Calculations on Pd3Bi2Se2 [C2/m] (r2SCAN structure, axes c < b < a) with HSE06 + Boltzmann transport with a constant relaxation time (remark: the same calculation in r2SCAN missed its lab check on Hall coefficients for a constant mean free path; the mean Hall coefficient's sign depends on the scattering that is assumed) yield an ordinary weak-field Hall coefficient at 295 K (negative if electron-like) (averaged over directions) of 2.84 ×10⁻¹⁰ m³/C.
With r2SCAN + Boltzmann transport with a constant relaxation time, we obtain for IrIn2 [Fddd] (r2SCAN structure, axes a < b < c) (remark: this method missed its lab check on Hall coefficients for a constant mean free path) an ordinary weak-field Hall coefficient at 295 K (negative if electron-like) (field along a) of -1.46 ×10⁻¹⁰ m³/C, an ordinary weak-field Hall coefficient at 295 K (negative if electron-like) (field along b) of 3.01 ×10⁻¹⁰ m³/C, an ordinary weak-field Hall coefficient at 295 K (negative if electron-like) (field along c) of 1.33 ×10⁻¹⁰ m³/C and an ordinary weak-field Hall coefficient at 295 K (negative if electron-like) (averaged over directions) of 0.961 ×10⁻¹⁰ m³/C.
With PBEsol + Boltzmann transport with a constant relaxation time, we obtain for hexagonal Ni12Lu2P7 [P-6] (r²SCAN geometry) (remark: the same calculation in r2SCAN missed its lab check on Hall coefficients for a constant mean free path; a component's sign depends on the scattering that is assumed; so anisotropic that a polycrystal's value can lie far from the mean) an ordinary weak-field Hall coefficient at 295 K (negative if electron-like) (field along a) of 0.448 ×10⁻¹⁰ m³/C, an ordinary weak-field Hall coefficient at 295 K (negative if electron-like) (field along c) of 2.69 ×10⁻¹⁰ m³/C and an ordinary weak-field Hall coefficient at 295 K (negative if electron-like) (averaged over directions) of 1.19 ×10⁻¹⁰ m³/C.
With PBEsol + Boltzmann transport with a constant relaxation time, we obtain for tetragonal Ni12P5 (r²SCAN geometry) (remark: the same calculation in r2SCAN missed its lab check on Hall coefficients for a constant mean free path) an ordinary weak-field Hall coefficient at 295 K (negative if electron-like) (field along a) of 4.46 ×10⁻¹⁰ m³/C, an ordinary weak-field Hall coefficient at 295 K (negative if electron-like) (field along c) of -0.440 ×10⁻¹⁰ m³/C and an ordinary weak-field Hall coefficient at 295 K (negative if electron-like) (averaged over directions) of 2.83 ×10⁻¹⁰ m³/C.
Calculations on β-PbLi (r²SCAN geometry) with r2SCAN+SOC + Boltzmann transport with a constant mean free path (remark: the same calculation in r2SCAN missed its lab check; the lattice has imaginary phonons at 295 K in one or more functionals) yield an ordinary weak-field Hall coefficient at 295 K (negative if electron-like) of -0.626 ×10⁻¹⁰ m³/C.
Calculations on cubic AgTe3 [Im-3m] (r²SCAN geometry) with LAK + Boltzmann transport with a constant mean free path (remark: the same calculation in r2SCAN missed its lab check; without dispersion, so weakly bound layers or chains may lie too far apart; the lattice has imaginary phonons at 295 K in one or more functionals) yield an ordinary weak-field Hall coefficient at 295 K (negative if electron-like) of -1.34 ×10⁻¹⁰ m³/C.
Calculations on PbNb3S6 [P63/mcm] (r2SCAN structure) with HSE06 + Boltzmann transport with a constant mean free path (remark: the same calculation in r2SCAN missed its lab check; so anisotropic that a polycrystal's value can lie far from the mean; numerically unsure, as it hardly conducts in one direction) yield an ordinary weak-field Hall coefficient at 295 K (negative if electron-like) (field along a) of 8.79 ×10⁻¹⁰ m³/C, an ordinary weak-field Hall coefficient at 295 K (negative if electron-like) (field along c) of 16.4 ×10⁻¹⁰ m³/C and an ordinary weak-field Hall coefficient at 295 K (negative if electron-like) (averaged over directions) of 11.3 ×10⁻¹⁰ m³/C.
With PBEsol + Boltzmann transport with a constant relaxation time, we obtain for α-AlTi3C2 (r²SCAN geometry) (remark: the same calculation in r2SCAN missed its lab check on Hall coefficients for a constant mean free path; so anisotropic that a polycrystal's value can lie far from the mean) an ordinary weak-field Hall coefficient at 295 K (negative if electron-like) (field along a) of 8.39 ×10⁻¹⁰ m³/C, an ordinary weak-field Hall coefficient at 295 K (negative if electron-like) (field along c) of 1.94 ×10⁻¹⁰ m³/C and an ordinary weak-field Hall coefficient at 295 K (negative if electron-like) (averaged over directions) of 6.24 ×10⁻¹⁰ m³/C.
With HSE06 + Boltzmann transport with a constant relaxation time, we obtain for monoclinic Pd5B2 [C2/c] (structure optimized with r2SCAN, axes chosen so that a > c > b) (remark: the same calculation in r2SCAN missed its lab check on Hall coefficients for a constant mean free path; a component's sign depends on the scattering that is assumed) an ordinary weak-field Hall coefficient at 295 K (negative if electron-like) (averaged over directions) of 1.60 ×10⁻¹⁰ m³/C.
Calculations on 1T-CoTe2 (r²SCAN geometry) with r2SCAN+SOC + Boltzmann transport with a constant mean free path (remark: the same calculation in r2SCAN missed its lab check; without dispersion, so weakly bound layers or chains may lie too far apart; so anisotropic that a polycrystal's value can lie far from the mean) yield an ordinary weak-field Hall coefficient at 295 K (negative if electron-like) (field along a) of 2.51 ×10⁻¹⁰ m³/C, an ordinary weak-field Hall coefficient at 295 K (negative if electron-like) (field along c) of 4.26 ×10⁻¹⁰ m³/C and an ordinary weak-field Hall coefficient at 295 K (negative if electron-like) (averaged over directions) of 3.09 ×10⁻¹⁰ m³/C.
Calculations on tetragonal Au2Sc [I4/mmm] (r²SCAN geometry) with HSE06 + Boltzmann transport with a constant relaxation time (remark: the same calculation in r2SCAN missed its lab check on Hall coefficients for a constant mean free path; the mean Hall coefficient's sign depends on the scattering that is assumed) yield an ordinary weak-field Hall coefficient at 295 K (negative if electron-like) (field along a) of -4.36 ×10⁻¹⁰ m³/C, an ordinary weak-field Hall coefficient at 295 K (negative if electron-like) (field along c) of 1.57 ×10⁻¹⁰ m³/C and an ordinary weak-field Hall coefficient at 295 K (negative if electron-like) (averaged over directions) of -2.38 ×10⁻¹⁰ m³/C.
Calculations on orthorhombic Ga2Au3Rb [Pnma] (structure optimized with r2SCAN, axes chosen so that a > c > b) with HSE06 + Boltzmann transport with a constant relaxation time (remark: the same calculation in r2SCAN missed its lab check on Hall coefficients for a constant mean free path; so anisotropic that a polycrystal's value can lie far from the mean) yield an ordinary weak-field Hall coefficient at 295 K (negative if electron-like) (field along a) of -7.88 ×10⁻¹⁰ m³/C, an ordinary weak-field Hall coefficient at 295 K (negative if electron-like) (field along b) of 19.7 ×10⁻¹⁰ m³/C, an ordinary weak-field Hall coefficient at 295 K (negative if electron-like) (field along c) of 6.34 ×10⁻¹⁰ m³/C and an ordinary weak-field Hall coefficient at 295 K (negative if electron-like) (averaged over directions) of 6.04 ×10⁻¹⁰ m³/C.
Calculations on tetragonal Ga4La3Cl [I4/mcm] (r²SCAN geometry) with r2SCAN + Boltzmann transport with a constant mean free path (remark: this method missed its lab check; the mean Hall coefficient's sign depends on the scattering that is assumed; the bands' parts of the mean Hall coefficient nearly cancel, so unequal scattering could change even its sign) yield an ordinary weak-field Hall coefficient at 295 K (negative if electron-like) (field along a) of -6.85 ×10⁻¹⁰ m³/C, an ordinary weak-field Hall coefficient at 295 K (negative if electron-like) (field along c) of 6.71 ×10⁻¹⁰ m³/C and an ordinary weak-field Hall coefficient at 295 K (negative if electron-like) (averaged over directions) of -2.33 ×10⁻¹⁰ m³/C.
With HSE06 + Boltzmann transport with a constant relaxation time, we obtain for tetragonal YB4 [P4/mbm] (r²SCAN geometry) (remark: the same calculation in r2SCAN missed its lab check on Hall coefficients for a constant mean free path; so anisotropic that a polycrystal's value can lie far from the mean) an ordinary weak-field Hall coefficient at 295 K (negative if electron-like) (field along a) of -5.09 ×10⁻¹⁰ m³/C, an ordinary weak-field Hall coefficient at 295 K (negative if electron-like) (field along c) of -21.3 ×10⁻¹⁰ m³/C and an ordinary weak-field Hall coefficient at 295 K (negative if electron-like) (averaged over directions) of -10.5 ×10⁻¹⁰ m³/C.
Calculations on cubic Ta [Im-3m] with RPBE + Boltzmann transport with electron-phonon scattering (remark: the same calculation in r2SCAN missed its lab check on Hall coefficients for a constant mean free path) yield an ordinary weak-field Hall coefficient at 295 K (negative if electron-like) of 1.03 ×10⁻¹⁰ m³/C and a phonon-limited Hall mobility at 295 K of 7.4 cm²/(V s).
With LAK + Boltzmann transport with a constant relaxation time, we obtain for ThSi2-type YSi2 [I41/amd] (r2SCAN structure) (remark: the same calculation in r2SCAN missed its lab check on Hall coefficients for a constant mean free path) an ordinary weak-field Hall coefficient at 295 K (negative if electron-like) (field along a) of 0.777 ×10⁻¹⁰ m³/C, an ordinary weak-field Hall coefficient at 295 K (negative if electron-like) (field along c) of -3.27 ×10⁻¹⁰ m³/C and an ordinary weak-field Hall coefficient at 295 K (negative if electron-like) (averaged over directions) of -0.571 ×10⁻¹⁰ m³/C.